{"compound": "Mg3ZnO4", "space_group": "P-43m", "system": "at 4 GPa", "method": "DFT-r2SCAN", "volume [Å³ per atom]": 11.5}